Simulation summary

| Formula | Symmetry | Case | Theory | Remark | Result |
|---|---|---|---|---|---|
| rhombohedral AgSmSe2 | R-3m | - | PET-OMat-S (machine-learned potential) | without LO-TO splitting | highest Γ-point phonon frequency 156 cm^-1 |
| rhombohedral Ba2ScBiO6 | R-3 | - | r²SCAN | - | theoretical minimum direct band gap 2.344 eV |
| Li7Nb12N24 | P-1 | - | r²SCAN | - | volume per atom 12 Å^3/atom |
| tetragonal In4BiS3 | I4/mmm | at 1.5 GPa | BEEF-vdW | - | theoretical energy band gap 0.0 eV |
| tetragonal Sr2OTe | P4/nmm | at 4 GPa | evGW0@r2SCAN | - | theoretical minimum direct band gap 3.237 eV; median ħω of optical transitions 7.360 eV |
| tetragonal MoPt3Cu2 | P4/mmm | +1% biaxial strain in the (001) plane, other dimensions held | PET-OMAD-S (machine-learned potential) | - | strain energy 3.980 meV/atom; average in-plane stress (tensile positive) 4.518 GPa |
| monoclinic PdSe2 | C2/c | - | r2SCAN+D3(BJ) | - | d_min(Pd–any atom) 2.469 Å |
| tetragonal Sc5PdSi4 | P4/mmm | - | r²SCAN | doubtful: the cell's symmetry or starting geometry may have kept it from a lower structure; without LO-TO splitting | highest Γ-point phonon frequency 276 cm^-1 |
| rhombohedral MgMnCo2 | R-3m | on the lattice of MgMnRh2 | HSEsol | - | theoretical energy band gap 0.0 eV |
| monoclinic Cu2HgPbSe2Te2 | C2 | -3% uniaxial strain along [001] | r²SCAN | - | volume per atom 28 Å^3/atom |
| orthorhombic Hf3PdO | Cmcm | - | HSE06 | - | ΔHf -1.4 eV atom⁻¹ |
| orthorhombic TaW3 | Immm | +1.5% biaxial strain in the (100) plane | PBEsol | - | volume per atom 16 Å^3/atom |
| Pb3SiC | Ima2 | - | vdW-DF3-opt1 | - | density of states N(E) averaged over approximately EF ± 0.2 eV 0.305 states/eV per atom |
| orthorhombic Ta5WNb6 | Immm | - | PBEsol | - | density of states N(E) averaged over approximately EF ± 0.4 eV 1.272 states/eV per atom; Hill-averaged shear modulus GH 57.46 GPa; Hill-averaged Young's modulus 157.5 GPa; polycrystalline Poisson's ratio ν (Hill average) 0.371; aggregate compressional wave velocity VP 4.623 km s⁻¹; polycrystalline transverse sound velocity 2.095 km s⁻¹ |
| Sn3Ge5Si6 | Cm | - | PET-MAD-S 1.6 (machine-learned potential) | - | Hill-averaged shear modulus GH 39.10 GPa; Hill-averaged Young's modulus 97.94 GPa; polycrystalline Poisson's ratio ν (Hill average) 0.252; hardness (Vickers, empirical estimate) 5.904 GPa; aggregate compressional wave velocity VP 5.162 km s⁻¹; polycrystalline transverse sound velocity 2.971 km s⁻¹ |
| hexagonal SrCaNI | P-6m2 | - | PET-OMat-S (machine-learned potential) | without LO-TO splitting | highest Γ-point phonon frequency 420 cm^-1 |